monoclinic HfO2 (P21/c), Ba on Hf's site next to Ta on Hf's site, in its lowest form at each charge by r2SCAN meta-GGA (remark: the supercell may bias an open shell's anisotropy; not checked against measurements) -> slope of the formation energy with tensile biaxial strain in the (001) plane (charge -2, Fermi level at the valence band top) -399 meV/%, slope of the formation energy with tensile strain under uniaxial stress along [100] (charge -2, Fermi level at the valence band top) -192 meV/%
bare (110)-oriented rutile SnO2 surface, etch step *Sn + *OH + HCl(g) → *Sn-Cl + H2O(g) (HCl turning OH into H2O; once the site has reacted with 1 HCl), periodic slab with a lateral area of 1.29 nm² by r2SCAN+rVV10 (remark: sensitive to the slab's thickness) -> change in the cell's outward dipole (after the step, with any gaseous product gone, from the surface before the step) -0.33 e Å
a-In-Zn-O (cation ratio In:Zn = 1:5), O atom (bonded to 4 Zn; 2.88 Å from the defect) at an O vacancy with one H 2.3 Å away (charge -1; as H on metal; the missing O was bonded to 1 In and 4 Zn; the metals nearest to the vacant site are Zn at 1.5 Å, Zn at 1.7 Å, Zn at 2.0 Å, Zn at 2.4 Å and In at 2.4 Å) by r2SCAN meta-GGA (remark: not checked against measurements; a learned potential made the glass; it may ionize in a larger cell; metals trap two of the electrons, and in HSE06 such forms are almost never as stable as charge +1; without the cell's charged background, about 0.2 eV higher per unit of positive charge; with the core hole its sign may differ) -> initial-state O 1s binding-energy shift (relative to its element's mean in the defect-free film) 0.16 eV, initial-state O 1s binding-energy shift (relative to the same atom without the defect) -0.09 eV
diamond-cubic Ge, complex of substitutional bismuth and substitutional carbon, spin-polarized, total moment 0 μB at charge state +1 and 1 μB at charge state 0 by HISS (remark: such values missed their lab check) -> vertical photoionization energy (electron release from charge 0) 1.03 eV
first intermediate in the aqueous cleavage of the Si-H bond of SiH(SiH3)F-H (a cluster model of silicon) by OH⁻, 3 further explicit waters, etchant at 1 mol/L, associative path; at this point: adduct by B3LYP-D4/C-PCM -> Si-H distance (bond to the leaving group) 1.486 Å, Si-O distance (new bond) 1.808 Å, angle between the new bond and the bond to the leaving group 89 degrees
α-cristobalite SiO2(101) with 4.9 single silanols per nm², band of the bend of OH bonded to Si (the 2nd highest in wavenumber of 6 such; one mode per cell) at the reacting site before the step Si-O-H* + HfCl4 → Si-O-HfCl3* + HCl (earlier: SiCl4 binds at O-H and loses Cl as HCl, then H2O replaces the grafted group's Cl with OH, releasing HCl (three times)), 1.6 nm² cell by GGA-PBEsol (remark: not checked against measurements) -> infrared intensity (per cell, field normal to the surface) 5.7 km/mol
H3PO4-facilitated reaction of water with Si(SiH3)3-SiH3 (a silicon cluster model) that breaks the Si–Si bond in aqueous solution, plus 3 explicit H2O, etchant conc. 1 M, proceeding associatively by ωB97M-V/C-PCM//B3LYP-D4 (remark: this method missed its lab check; in ωB97M-V/SMD it lies below a neighboring minimum, so is no barrier from that side) -> Gibbs energy of the first transition state relative to the separated reactants (Si-O forms and 2 H transfers, 25 °C) 162.0 kJ/mol, Gibbs energy of the third transition state relative to the separated reactants (2 H transfers, 25 °C) 170.2 kJ/mol
a-In-Ga-O (cation ratio In:Ga = 1:5), Ga atom (bonded to 4 O and 1 H; to 5 O without the defect; 1.89 Å from the defect) at an O vacancy with one H 3.2 Å away (charge -1; as H on metal; the missing O was bonded to 3 Ga; the metals nearest to the vacant site are Ga at 1.6 Å, In at 1.8 Å, Ga at 2.1 Å, Ga at 3.1 Å and Ga at 3.4 Å) by HSE06 on r2SCAN geometries (remark: such values missed their lab check; a learned potential made the glass; metals trap two of the electrons, and in HSE06 such forms are almost never as stable as charge +1) -> quadrupole coupling C_Q of ⁷¹Ga -28.4 MHz
non-crystalline In–Ga–Zn oxide with [In]:[Ga]:[Zn] = 3:1:1, O atom (bonded to 3 In and 1 Ga; 3.17 Å from the defect) at an O vacancy holding two H (charge 0; as two H on metals; the missing O was bonded to 4 In; nearest metals In at 2.1 Å, In at 2.2 Å, In at 2.4 Å, In at 2.6 Å and In at 3.8 Å) by r2SCAN meta-GGA (remark: such values missed their lab check; a learned potential made the glass; the structure isn't a minimum in HSE06; the sign means little, as η is near 1) -> quadrupole coupling C_Q of ¹⁷O -1.71 MHz, field-gradient asymmetry η 0.99
a-In-Zn-O (cation ratio In:Zn = 1:2), O atom (bonded to 2 In and 1 Zn; 1.65 Å from the defect) at interstitial H (charge +1; as a hydroxyl; nearest metals Zn at 2.2 Å, Zn at 2.5 Å, In at 2.6 Å, In at 2.6 Å and In at 2.8 Å) by LAK on r2SCAN geometries (remark: such values missed their lab check; a learned potential made the glass) -> quadrupole coupling C_Q of ¹⁷O 3.36 MHz
the aqueous conversion of [Ti(C6H6O7)(OH)(H2O)2] (distorted octahedral, doublet, ligand bound by 1 alcohol OH and 2 carboxyl O, protonated at carboxyl O and coordinated alcohol O) to [Ti(C6H5O7)(H2O)4] (pentagonal bipyramidal, doublet, ligand bound by 1 alcohol O and 2 carboxyl O, protonated at carboxyl O), balanced by liquid water; ligand, in any protonation state: citrate by PBE0-D3(BJ)/SMD//B3LYP-D4 with no outer waters (remark: not checked against measurements) -> standard Gibbs energy change at 25 °C 19.7 kJ/mol
Pt segregated at the Σ7 (21-30)[0001] symmetric tilt grain boundary in hcp Ru, solute on the Ru site 0.8 Å away from the interface plane, boundary area of 0.61 nm² per solute atom by r2SCAN meta-GGA (remark: this method missed its lab check) -> segregation energy from a substitutional site in bulk Ru (negative if bound) -0.15 eV
non-crystalline In–Ga–Zn oxide with [In]:[Ga]:[Zn] = 1:3:2, O atom (bonded to 1 In, 1 Ga and 2 Zn at 1.83 to 2.22 Å), no defects, quench #6 by HSE06 on r2SCAN geometries (remark: such values missed their lab check; a learned potential made the glass) -> quadrupole coupling C_Q of ¹⁷O -4.42 MHz
(La, Nb):ZrO2, antipolar orthorhombic Pbca, La/(all cations) = 6.25%, Nb/(all cations) = 6.25%, on a (001) polar-phase template at +2% epitaxial strain, in its own energetically favored orientation, one Zr28La2Nb2O64 quasirandom configuration by DFT-LDA (remark: not checked against measurements) -> shortest edge of the pseudocubic cell 4.933 Å, middle edge of the pseudocubic cell 5.153 Å, longest edge of the pseudocubic cell 5.335 Å
buckled-dimer Si0.5Ge0.5(100)p(2×2) surface without adsorbates, Ta atom (bonded to 5 Cl, and to Ge of the surface) of intact adsorbed TaCl5, coverage = 0.82/nm2 by r2SCAN+rVV10 (remark: one random arrangement of the alloy; partly dissociated, with a bond stretched by over 18%) -> shortest bond length Ta-Cl 2.25 Å, longest bond length Ta-Cl 2.84 Å, bond length Ta-Ge (to the surface) 2.73 Å, height above the adsorbate-free surface's top heavy atom 2.3 Å
the reaction CO* → C* + O* on Si-terminated Mo3Si(110) precovered with 3.0 CO per nm², 1.35 nm² cell by RPBE//rev-vdW-DF2 -> activation barrier from the adsorbed reactant 2.04 eV, reverse activation barrier from the separately adsorbed products 1.25 eV, energy of the transition state less that on the clean surface, both relative to the gas -0.20 eV
PCH3 adsorbed on Al/Cu-terminated θ-CuAl2(101) by rev-vdW-DF2 -> net Bader charge on the adsorbate -1.04 e, work function change on adsorption (one adsorbate per 1.41 nm²) -0.31 eV, highest harmonic wavenumber of the adsorbate 3042 cm-1
the gas-phase protolysis SiH(N(CH3)2)3 + CH3SH → Si(N(CH3)2)3(SCH3) + H2 by r2SCAN-D4//ωB97X-D3(BJ) -> reaction enthalpy at 298 K -61.1 kJ/mol
dissociation of adsorbed IrCl(CO)3 into adsorbed Ir(CO)3 and Cl on Si-precovered Ir(111) (7.8 Si atoms per nm²), simulation cell of 1.03 nm² in the surface plane by harmonic transition-state theory on rev-vdW-DF2 (remark: this method missed its lab check on clean surfaces' barriers; a bond is so stretched that an adsorbate may be little more than its pieces; it may split as it lands; the surface itself rearranges; may be too fast, as any rise to the separated fragments isn't counted) -> log10 of the forward rate constant in s⁻¹ (200 °C) 12.4, log10 of the forward rate constant in s⁻¹ (300 °C) 12.4, log10 of the forward rate constant in s⁻¹ (400 °C) 12.4
gas-phase reaction Nb(CH3)3Cl2 → Nb(CH3)3Cl + Cl by a collision-limit estimate on ωB97M-V//PBE0-D3(BJ) with Lindemann falloff (remark: not checked against measurements) -> log10 of an upper bound on the rate constant in s⁻¹ (300 °C, in 100 Pa of N2) -15.2
prereaction complex for the ligand exchange ScHCl2(g) + AlH3(g) → ScH2Cl(g) + AlH2Cl(g), singlet spin state by r2SCAN-D4//ωB97X-D3(BJ) (remark: not checked against measurements) -> enthalpy at 298 K relative to the separated reactants -194.6 kJ/mol
AlN(10-10) fully covered with Al–NH2 and N–H groups (one adsorbate per top-layer Al or N), band of the less bonded N-H stretch of hydrogen-bonded NH2 bonded to Al (one mode per cell) at the reacting site after the step N-H* + HfCl4 → N-HfCl3* + HCl, lateral cell size 0.9 nm² by rev-vdW-DF2 (remark: the product may have lower forms) -> mean length of the stretching bonds 1.020 Å
monoclinic ZrO2 (P21/c), Ga on Zr's site next to interstitial F, charge -1, spin 1/2, about C1 symmetry, nucleus: Ga with 4 O at 1.90 to 1.97 Å, part of the defect, 3.56 Å from the atom with the most spin by r2SCAN on HSE06 geometries (remark: this charge is never the stable one) -> quadrupole coupling eQVzz/h of ⁶⁹Ga 23.2 MHz, net spin on the atom (in its Voronoi cell) 0.000 electrons
amorphous In-Ga-Zn oxide (In:Ga:Zn = 5:1:6), O atom (bonded to 2 In, 1 Ga and 1 Zn at 1.82 to 2.25 Å), defect-free, quenched sample 6 by HSE06 on r2SCAN geometries (remark: such values missed their lab check; a learned potential made the glass) -> quadrupole coupling C_Q of ¹⁷O 3.60 MHz